Computed values

At the HSE06+D3 level, rhombohedral Sb2Sc2Se3Te3 [R3m, rhombohedral] (biaxial ε_∥ = -1%, (0001) plane) shows a computed band gap of 0.80 eV. According to r2SCAN meta-GGA, tetragonal PdPt2Al intermetallic [P4/mmm, tetragonal] has an energy of formation of -0.69 eV per atom.